Simulation summary

crystal & space group & case & method & result & measured \\
\hline
Fe₂BaOS₂ & Pmmn & - & r2SCAN & cell volume per atom 20.6 Å^3/atom & - \\
WHgBa₂O₆ & R-3 & - & HSEsol & formation enthalpy -2.29 eV/atom & - \\
HfNF & P6₃/mmc & - & r2SCAN & cell volume per atom 13.6 Å^3/atom & - \\
Ru₂NdSiC & Cmcm & - & PBE & B_0 176 GPa & - \\
V₂TiI₆ & P-3m1 & - & r²SCAN+U+rVV10 & computed VBM–CBM gap 1.97 eV & - \\
V₂ZrMnO₈ & I-4 & - & r²SCAN+U & computed VBM–CBM gap 2.20 eV & - \\
TiCo5Si2 & P4/mmm & - & r2SCAN & magnetic moment 0.79 μB/atom & - \\
vanadium antimonate & P-42₁m & - & r²SCAN+U & crystallographic density D_x 5.94 g/cc & VSbO4 (P42/mnm): density = 5980 kg/m³ \\
hexagonal Laves phase Co₂Mg & - & double counting: fixed, kelvin: 600 & PBEsol+DMFT at 600 K with a fixed double counting, paramagnetic & band gap of the paramagnetic state from DMFT 0.0 eV; ratio of the DMFT effective mass to the band mass 1.9; γ per formula unit (DMFT) 26.7 mJ/(mol K²); largest dynamically screened local magnetic moment along a single axis in the paramagnetic phase (DMFT) 0.6 μB; maximum root-mean-square z component of the instantaneous local moment in DMFT 1.50 μB & - \\
magnesium metavanadate & C2/m & - & r2SCAN & crystallographic density D_x 1.60 g/cc; decomposition energy (negative if stable) 47 meV atom⁻¹; cohesive energy (E_coh) 5.74 eV/atom & - \\
Fe4BeP & I422 & - & PBE & magnetic moment 1.32 μB/atom & - \\
iron(II) diphosphate & Pmn2₁ & - & r²SCAN+U & crystallographic density D_x 2.64 g/cc; decomposition energy (negative if stable) 81 meV atom⁻¹ & - \\